{"formula": "monoclinic Ca6Cu2N", "sg": "P2_1/c, #14", "xc": "r²SCAN", "volume [Å³/atom]": 27.0}
{"formula": "orthorhombic LiSn2Br6", "sg": "Pnnm, #58", "xc": "r2SCAN+rVV10", "volume [Å³/atom]": 30.6}
{"formula": "cubic Am2CrGa6", "sg": "Fm-3m, #225", "xc": "r²SCAN", "volume [Å³/atom]": 19.6}
{"formula": "monoclinic K3MnSc2S6", "sg": "C2/m, #12", "xc": "r²SCAN", "volume [Å³/atom]": 22.5}
{"formula": "Cs3Ca2PuO6", "sg": "C2/m", "xc": "r²SCAN", "volume [Å³/atom]": 18.6}
{"formula": "C8H14Cl5InN6O3", "sg": "P-1", "xc": "r2SCAN+rVV10", "volume [Å³/atom]": 11.2}
{"formula": "monoclinic Sr3NiGa3", "sg": "C2/m, #12", "xc": "r²SCAN", "volume [Å³/atom]": 26.7}
{"formula": "monoclinic Nb2Ga3Al4", "sg": "C2/m, #12", "xc": "r²SCAN", "volume [Å³/atom]": 16.0}
{"formula": "orthorhombic Sr2GaCmO5", "sg": "Fmmm, #69", "xc": "r²SCAN", "volume [Å³/atom]": 14.2}
{"formula": "Ce4MgTi3O12", "sg": "P-1", "xc": "r2SCAN+U", "volume [Å³/atom]": 12.3}
{"formula": "tetragonal NiRuRhPt", "sg": "I-4m2, #119", "xc": "r²SCAN", "volume [Å³/atom]": 13.3}
{"formula": "Zr3Cu4Sn2", "sg": "P-62m", "xc": "r²SCAN", "volume [Å³/atom]": 17.7}
{"formula": "InCrBr3", "sg": "P21/c", "xc": "r2SCAN+U+rVV10", "volume [Å³/atom]": 28.3}
{"formula": "hexagonal GdV6Sn6", "sg": "P6/mmm, #191", "xc": "r²SCAN", "volume [Å³/atom]": 19.2}
{"formula": "monoclinic Ca3Ce2NpN6", "sg": "C2/m, #12", "xc": "r²SCAN", "volume [Å³/atom]": 15.6}
{"formula": "cubic Cs2NaAmI6", "sg": "Fm-3m, #225", "xc": "r2SCAN+rVV10", "volume [Å³/atom]": 45.6}
{"formula": "monoclinic NbNi2Te3", "sg": "P2_1/m, #11", "xc": "r2SCAN+rVV10", "volume [Å³/atom]": 22.8}
{"formula": "orthorhombic Ba3Ga2GeSi", "sg": "Imm2, #44", "xc": "r²SCAN", "volume [Å³/atom]": 30.9}
{"formula": "monoclinic BaPt2GeBi", "sg": "P2_1/m, #11", "xc": "r²SCAN", "volume [Å³/atom]": 23.5}
{"formula": "monoclinic TlAgBaI4", "sg": "P2_1/m, #11", "xc": "r2SCAN+rVV10", "volume [Å³/atom]": 39.8}
{"formula": "hexagonal lithium monoboride", "sg": "P6_3/mmc, #194", "xc": "r²SCAN", "volume [Å³/atom]": 10.9}
{"formula": "cubic Fr2PaBr6", "sg": "Fm-3m, #225", "xc": "r2SCAN+rVV10", "volume [Å³/atom]": 38.3}
{"formula": "tetragonal BaAgAl3", "sg": "I4mm, #107", "xc": "r²SCAN", "volume [Å³/atom]": 23.5}
{"formula": "rhombohedral SrMg2Au4Al", "sg": "R-3m, #166", "xc": "r²SCAN", "volume [Å³/atom]": 20.7}
{"formula": "triclinic KCo(CO3)(PO4)", "sg": "P-1, #2", "xc": "r2SCAN+U", "volume [Å³/atom]": 12.2}
{"formula": "Na3U2TaN6", "sg": "C2/m", "xc": "r²SCAN", "volume [Å³/atom]": 13.9}
{"formula": "AgScCr2O8", "sg": "I-4m2", "xc": "r²SCAN", "volume [Å³/atom]": 12.3}
{"formula": "trigonal K3Ag(SO4)2", "sg": "P-3m1, #164", "xc": "r²SCAN", "volume [Å³/atom]": 14.9}
{"formula": "tetragonal Hf3Pt12Sn", "sg": "P4/mmm, #123", "xc": "r²SCAN", "volume [Å³/atom]": 16.1}
{"formula": "orthorhombic RuGa2", "sg": "Fddd, #70", "xc": "r²SCAN", "volume [Å³/atom]": 14.0}
{"formula": "orthorhombic Nb3NiN", "sg": "Cmcm, #63", "xc": "r²SCAN", "volume [Å³/atom]": 13.8}
{"formula": "BaFe2F8", "sg": "C2", "xc": "r2SCAN+U", "volume [Å³/atom]": 13.9}